HSE run on 2H-AlN, defect pair of Hf substituting for Al and Zn substituting for Al, charge -1, spin 1/2, about Cs symmetry, nucleus: N with 3 Al at 1.87 to 1.89 Å and 1 Hf at 2.13 Å, 2.13 Å from the atom with the most spin finished: ¹⁴N nuclear quadrupole coupling constant = 0.59 MHz, electric field gradient asymmetry parameter = 0.60, Voronoi atomic spin population ρ = 0.052 electrons, integrated s spin density inside the atomic PAW sphere = 0.002 electrons, p-projected spin magnetization within the atom's PAW sphere = 0.009 electrons